Q: What does harmonic transition-state theory on RPBE//rev-vdW-DF2 give for the reaction CH3OH* → CH3O* + H* on Ir(111) precovered with 9.7 O per nm² (1.03 nm² cell) (remark: the layer rearranges into a higher form than its reference, and a lower one may exist; the barrier may be too high, as the path starts above the reactants' lowest state; the search may have missed a lower arrangement of the layer; the reactant is unbound in this method, so this means little)?
A: The log10 of the rate constant of the forward reaction in s⁻¹ at 200 °C is -1.4, the log10 of the rate constant of the forward reaction in s⁻¹ at 300 °C is 1.0 and the log10 of the rate constant of the forward reaction in s⁻¹ at 400 °C is 2.7.

Q: What does r2SCAN on HSE06 geometries give for the (P_Si + Ti_Hf) complex in zircon-type hafnium silicate (charge -1, spin 1, about Cs symmetry, nucleus: P with 4 O at 1.51 to 1.56 Å, part of the defect, 3.17 Å from the atom with the most spin) (remark: the isotropic part lacks core polarization)?
A: The A_iso(³¹P) is 2.77 MHz and the b(³¹P) (A∥ = a + 2b) is 1.07 MHz.

Q: What does HSE06 on r2SCAN geometries give for an O atom (bonded to 3 In; 3.74 Å from the defect) at interstitial H (charge +1; as a hydroxyl; nearest metals Ga at 2.5 Å, In at 2.6 Å, In at 2.9 Å, In at 3.0 Å and In at 3.1 Å) in amorphous InGaO_x (In/Ga = 3/1) (remark: such values missed their lab check; a learned potential made the glass)?
A: The ¹⁷O C_Q is 5.04 MHz.

Q: What does rev-vdW-DF2 give for Si₂H₆* dissociation to 2 SiH₃* on the Mo(110) surface covered with 1.7 (CH₃)₃CN per nm² (surface cell area 1.75 nm²) (remark: not checked against measurements; an adsorbed state may be short-lived; only a state on top of the layer, and a chemisorbed one may have been missed; it may split as it lands)?
A: The ΔE_r (each adsorbed species calculated separately) is -4.21 eV.

Q: What does r2SCAN with half a core hole give for an O atom (neighbours Zn at 1.93 Å (which has 4 O), Zn at 1.97 Å (4 O), Zn at 2.02 Å (4 O), Zn at 2.05 Å (4 O)) in amorphous GaZnO_x (Ga/Zn = 1/5) (sample 2, generated by quenching, no defect introduced, smeared by 1 eV, energy axis anchored to the peak position measured for ZnO) (remark: not checked against measurements; a learned potential made the glass)?
A: The O K-edge absorption cross section at the 1st of 2 peaks is 1.36 Mb and the absolute height of the 2nd of 2 peaks in the oxygen K-edge absorption spectrum is 0.47 Mb.

Task: estimate the result of a mean-field microkinetic model on RPBE//rev-vdW-DF2 (worse than guessing on published processes) for thermal ALD of MoSi2 on Si-terminated hexagonal MoSi2(10-11) from MoH2Cp2, then Si2Cl6, then H2 (doses: 10 Pa for 2 s then 100 Pa for 10 s then 100 Pa for 10 s, with 5 s purges) (remark: this model missed its lab check; growth from the precursor alone may be false; the model has no sink for the precursor's carbon, so any that stays limits growth; no growth of MoSi2; that may be false, as this functional puts deposition too far uphill).
Answer: net Mo growth per cycle at 400 °C 0.00 atoms/nm² and net Si growth per cycle at 400 °C 0.00 atoms/nm²

Task: estimate the r²SCAN result for a Zn atom (bonded to 4 O; 2.42 Å from the defect) at interstitial H (charge -1; as a hydroxyl; nearest metals Zn at 2.4 Å, Zn at 2.4 Å, Zn at 2.4 Å, Zn at 2.4 Å and In at 2.5 Å) in amorphous In-Zn oxide (In:Zn = 1:2) (remark: such values missed their lab check; a learned potential made the glass; it may ionize in a larger cell; metals trap two of the electrons, and in HSE06 such forms are almost never as stable as charge +1).
Answer: ⁶⁷Zn quadrupolar coupling constant C_Q 19.0 MHz and quadrupolar asymmetry parameter η_Q 0.58

Q: What does optB88-vdW//rev-vdW-DF2 give for the reaction Ni(EtCp)2(g) + 2/3 Si3H8(g) → NiSi2(s) + EtCpH(g) + cyclo[C(CHCH3)CHCHCHCH](g) + 8/3 H2(g) (EtCpH: 1-ethylcyclopentadiene) (remark: this method missed its lab check, putting depositions too far uphill)?
A: The electronic energy change of the reaction, ΔE is -1.00 eV, the free energy change of the reaction at 200 °C, 1 bar of each gas is -2.81 eV, the free energy change of the reaction at 300 °C, 1 bar of each gas is -3.15 eV and the free energy change of the reaction at 400 °C, 1 bar of each gas is -3.49 eV.

Q: What does PBEsol on HSE06 geometries give for the (F_O + Ti_Ga) complex in β-gallium oxide (charge +1, spin 1/2, on the O site with 3 Ga at a mean 1.91 Å and the Ga site with 6 O at a mean 2.00 Å, about C1 symmetry, nucleus: F with 1 Ga at 1.93 Å and 1 Ti at 2.14 Å, part of the defect, 2.14 Å from the atom with the most spin) (remark: in a test radical the isotropic part was over 25% off the all-electron value)?
A: The isotropic part of the fluorine-19 hyperfine coupling is 10.3 MHz and the anisotropic ¹⁹F hyperfine constant b (A∥ = a + 2b) is 13.1 MHz.

Q: What does r²SCAN give for a Ga atom (bonded to 4 O; to 5 O without the defect; 2.16 Å from the defect) at an O vacancy with two H 4.0 and 5.8 Å away (charge +2; as one H on metal and a hydroxyl; the missing O was bonded to 3 Ga; the metals nearest to the vacant site are Ga at 2.1 Å, Ga at 2.2 Å, Ga at 2.6 Å, Ga at 2.8 Å and Ga at 3.0 Å) in amorphous InGaO_x (In/Ga = 1/5) (remark: such values missed their lab check; a learned potential made the glass; includes a lasting rearrangement of the glass)?
A: The ⁷¹Ga quadrupole coupling C_Q (eQV_zz/h) is -22.0 MHz and the quadrupolar asymmetry parameter η_Q is 0.63.

Task: estimate the r²SCAN result for a vacant O site near the interface between SiO₂ and relaxed Si₀.₂₅Ge₀.₇₅(001) (site in the amorphous SiO₂ film, 4.0 Å off interface 1, CN = 2 (Si)) (remark: one site in one model; not converged with the cell's size; the same calculation in HSE06 missed its lab check).
Answer: U_eff = E(q+1) + E(q−1) − 2E(q) at q = +1 -1.87 eV

Task: estimate the LAK on r2SCAN geometries result for MgZnO2 (Pmc21) with Ce on 12.5% of the Zn sites (2.6×10²¹ cm⁻³) (ordered alloy, periodic array of neutral dopants, at the undoped r2SCAN lattice, no spin-orbit coupling) (remark: not checked against measurements).
Answer: mean energy of the second-lowest majority-spin Ce f level in the conduction band (above the valence band edge) 4.49 eV, bottom of the second-lowest majority-spin Ce f level in the conduction band (above the valence band edge) 4.07 eV, top of the second-lowest majority-spin Ce f level in the conduction band (above the valence band edge) 4.67 eV, filling of the second-lowest majority-spin Ce f level in the conduction band 27 % and share on Ce of the second-lowest majority-spin Ce f level in the conduction band 65 %

Task: estimate the HSE06 result for substitutional Si on the Ge site in a freestanding puckered GeS monolayer (remark: such sites, shapes and spins missed their lab check).
Answer: N_↑ − N_↓ (q = -2) 0.0 μ_B, nearest-neighbour Si–S distance in charge state -2 2.11 angstrom and Q_B(Si) at q = -2 1.71 e

Task: estimate the HSE06 result for the (Al_Hf + S_O) complex in monoclinic hafnium oxide (charge 0, spin 1/2, on the O site with 3 Hf at a mean 2.08 Å, about C1 symmetry, nucleus: Hf with 7 O at 2.04 to 2.27 Å, 3.53 Å from the atom with the most spin) (remark: this charge is never the stable one; the isotropic part lacks core polarization).
Answer: ¹⁷⁷Hf principal hyperfine coupling constant (smallest in magnitude) -8.12 MHz, ¹⁷⁷Hf A-tensor eigenvalue of intermediate magnitude -9.11 MHz and principal component of A(¹⁷⁷Hf) with the largest absolute value -9.72 MHz

Task: estimate the PBEsol on r2SCAN geometries result for Ga on Nb's site in NbSi2 (space group P6222) (remark: not checked against measurements).
Answer: solution energy of Ga relative to bulk Ga and bulk Nb 4.08 eV

Task: estimate the PBEsol on HSE06 geometries result for Fe on Ga's site next to interstitial Be in wurtzite GaN (space group P63mc) (charge +1, spin 2, about Cs symmetry, nucleus: Ga with 4 N at 1.92 to 1.96 Å, 3.23 Å from the atom with the most spin) (remark: the isotropic part lacks core polarization).
Answer: isotropic hyperfine parameter a(⁶⁹Ga) 18.4 MHz and dipolar hyperfine coupling T(⁶⁹Ga) (A∥ = A_iso + 2T) 1.37 MHz

Task: estimate the r²SCAN result for an O atom (bonded to 2 Ga and 1 Zn; 3.54 Å from the defect) at interstitial H (charge -1; as H on metal; nearest metals Zn at 1.7 Å, Zn at 1.7 Å, Zn at 2.6 Å, Ga at 2.7 Å and Zn at 2.7 Å) in amorphous Ga-Zn oxide (Ga:Zn = 1:2) (remark: such values missed their lab check; a learned potential made the glass; usually not the lowest form at this charge).
Answer: ¹⁷O C_Q 4.74 MHz and quadrupolar asymmetry parameter η_Q 0.72

Q: What does r2SCAN+rVV10 give for one N2 molecule in TiSi₂O₆ (amorphous) (at one cell's bottleneck, in a ring of 2 Ti, 4 Si and 6 O atoms, centred 2.24 Å from the nearest atom of the undisturbed glass, closest contact N to O 2.55 Å, at the transition state) (remark: a learned potential made the glass; bonds of the glass change)?
A: The highest harmonic vibrational wavenumber of the guest in the rigid glass is 2470 cm⁻¹, the 2nd highest harmonic frequency of the guest (host atoms fixed) is 280 cm⁻¹, the harmonic wavenumber ν̃ of the 3rd highest guest mode in a rigid glass matrix is 250 cm⁻¹, the 4th highest harmonic frequency of the guest (host atoms fixed) is 210 cm⁻¹ and the 5th highest harmonic frequency of the guest (host atoms fixed) is 140 cm⁻¹.

Q: What does LAK on r2SCAN geometries give for an O atom (bonded to 4 In; 3.26 Å from the defect) at an O vacancy holding two H (charge 0; as two H on metals; the missing O was bonded to 4 In; nearest metals In at 2.2 Å, In at 2.2 Å, In at 2.3 Å, In at 2.4 Å and Ga at 3.7 Å) in amorphous InGaO_x (In/Ga = 2/1) (remark: such values missed their lab check; a learned potential made the glass)?
A: The ¹⁷O C_Q is 1.90 MHz.

Q: What does harmonic transition-state theory on r2SCAN+rVV10//rev-vdW-DF2 give for SiHBr₃(ads) → SiHBr₂(ads) + Br(ads) on the W(110) surface (remark: the same calculation in rev-vdW-DF2 missed its lab check on barriers; it probably has a faster way to split)?
A: The log10 of the rate constant of the forward reaction in s⁻¹ at 200 °C is 11.9, the log10 of the rate constant of the forward reaction in s⁻¹ at 300 °C is 12.0, the log10 of the rate constant of the forward reaction in s⁻¹ at 400 °C is 12.1, the log₁₀(k_−1/s⁻¹), reverse step, per site with θ = 1 for each reacting adsorbate, T = 300 °C is -16.5 and the log10 of the fraction of gas-phase collisions with the surface that lead to reaction at 300 °C is 0.0.

Q: What does optB86b-vdW on r2SCAN geometries give for W diffusing by the vacancy mechanism in AlSc (space group Pm3̄m, No. 221) (starting from W_Sc + V_Sc, lowest-energy pair with W moved to the Al site) (remark: not checked against measurements; activation energies built on it missed their lab check)?
A: The migration energy for three-dimensional diffusion is 2.01 eV and the maximum saddle-point energy of the dopant-moving jumps, with the lowest dopant–vacancy pair as zero is 2.01 eV.

Task: estimate the HISS result for V_O near the amorphous-Al₂O₃/ZnO(112̄0) interface (0.5 Å into the ZnO from interface 1, total charge +2, reaction: H in the O vacancy + H on a nearby anion → the vacancy + H2) (remark: one path at one site in one model; not checked against measurements).
Answer: reverse reaction barrier 0.14 eV

Task: estimate the LDA result for TiO₂ (anatase, 16 f.u.) with Ti partially replaced by 1 In and 1 V (lowest-energy configuration found, relaxed to zero stress, space group P1, parent anatase axes with a ≤ b, single domain at 0 K and constant strain) (remark: the same calculation in r2SCAN+rVV10 missed its lab check; seems to include a switch that may be irreversible; the cell is polar, so this may be a frozen ferroelectric's response).
Answer: large-signal permittivity along a over ±1 MV/cm 98.1, polarization change ΔP along a under 1 MV/cm applied in the dielectrically stiffer sense 5.29 μC cm⁻², a-axis stored energy density U at 1 MV/cm for the stiffer polarity 2.49 J/cm³, dielectric polarisation induced along a by a 1 MV cm⁻¹ field in the higher-permittivity sense 11.91 μC cm⁻² and energy-storage density W at E = 1 MV/cm (E ∥ a, softer sense) 3.10 J/cm³

Q: What does PBEsol on HSE06 geometries give for the (Ta_Sn + Zn_Sn) complex in rutile tin dioxide (charge 0, spin 1/2, about Cs symmetry, nucleus: Sn with 6 O at 2.03 to 2.09 Å, 4.82 Å from the atom with the most spin, mean of 2 alike)?
A: The atomic spin population (Voronoi partitioning) is -0.001 electrons.

Task: estimate the RPBE at r2SCAN's lattice result for the (B_Mg + V_O) complex in MgO (magnesium oxide) (Cs geometry, charge q = +2).
Answer: ⟨d(B–O)⟩ over 3 O neighbors of the defect B 1.418 angstrom

Q: What does ωB97M-V/SMD//B3LYP-D4 give for Ti–O bond cleavage in Ti(OH)₂F-OTi(OH)₃ (a cluster model of TiO₂) by H₃PO₄ in aqueous solution (microsolvated by 3 extra waters, 1 mol/L etchant, metal binds the entering ligand first) (remark: this method missed its lab check; the vibrations don't confirm a saddle; the metal has fewer neighbors than in many solids, so may react far more easily than its film; the metal may hold too few waters; ωB97M-V's barriers on metals are below measured ones; forms with a further bridge, which can be much lower, were left out)?
A: The in vacuo electronic energy contribution to the free energy of activation at 25 °C is 14.7 kJ/mol, the continuum solvation term of the activation Gibbs energy ΔG‡ at 25 °C is 26.8 kJ/mol, the zero-point energy contribution to the Gibbs free energy of activation at 25 °C is 3.9 kJ/mol, the finite-temperature enthalpy correction to the Gibbs free energy barrier (without ZPVE) at 25 °C is -4.7 kJ/mol and the entropic barrier −TΔS‡ at 25 °C is 8.9 kJ/mol.

Q: What does HSE06 ΔSCF on r2SCAN geometries give for an O atom (neighbours In at 2.07 Å (which has 5 O), In at 2.08 Å (5 O), In at 2.17 Å (6 O); 2.62 Å from the defect) at an O vacancy (charge 0; the missing O was bonded to 3 In and 1 Zn; nearest metals In at 2.1 Å, In at 2.1 Å, Zn at 2.6 Å, In at 2.9 Å and Zn at 3.7 Å) in non-crystalline In–Ga–Zn oxide with [In]:[Ga]:[Zn] = 10:1:1 (remark: not checked against measurements; a learned potential made the glass)?
A: The ΔE_B(O 1s) with respect to the pristine-film O average is -0.11 eV.

Q: What does r2SCAN-D4//ωB97X-D3(BJ) give for the protonolysis reaction TiCl₄(g) + CH₃SH(g) → Ti(CH₃S)Cl₃(g) + HCl(g) (remark: the same calculation in ωB97M-V missed its lab check on activation energies)?
A: The enthalpy of activation at 298 K (singlet pathway, from separated reactants) is 57.3 kJ/mol.

Q: What does HSE06 give for Te on O's site in monoclinic ZrO2 (space group P21/c) (charge -1, spin 1/2, on the O site with 3 Zr at a mean 2.09 Å, about C1 symmetry, nucleus: O with 4 Zr at 2.14 to 2.28 Å, 2.25 Å from the atom with the most spin)?
A: The isotropic part of the ¹⁷O hyperfine tensor is 2.16 MHz, the anisotropic ¹⁷O hyperfine coupling constant b (A∥ = a + 2b) is -2.29 MHz, the eQV_zz/h at the ¹⁷O nucleus is -0.87 MHz, the electric field gradient asymmetry parameter is 0.84, the atomic spin population (Voronoi partitioning) is 0.027 electrons and the p-projected spin magnetization within the atom's PAW sphere is 0.002 electrons.

Q: What does LAK on r2SCAN+rVV10 geometries give for hexagonal 2H-WSe₂ (P63/mmc) with Se sites 1% occupied by F (3.2×10²⁰ dopants/cm³) (bulk layered, fixed cell of the undoped crystal (r2SCAN+rVV10), periodic neutral dopants, mirror-only m site, SOC excluded) (remark: not checked against measurements; another form is close in energy, and other methods may prefer it)?
A: The VBM shift upon doping, with host-core alignment is -0.003 eV, the remaining spectral weight at the top of the valence band is 99 %, the F share of the VB edge is 0.1 %, the VB edge exchange splitting (minority spin minus majority spin) is 0.010 eV, the shift of the conduction band minimum on doping, referenced to the host atomic cores is 0.001 eV and the conduction-band-edge spectral weight after doping is 94 %.

Task: estimate the binary-encounter-Bethe (BEB) theory on G0W0 levels//ωB97X-D3(BJ) result for gaseous Hacnac (name: 4-methylamino-3-penten-2-one) (remark: not checked against measurements).
Answer: E(σ_max) for electron-impact ionization 76 eV

Task: estimate the binary-encounter-Bethe (BEB) theory on G0W0 levels//ωB97X-D3(BJ) result for gaseous SiH2Me2 (name: dimethylsilane) (remark: this method missed its lab check).
Answer: peak electron-impact total ionization cross section (TICS) 10.6 Å²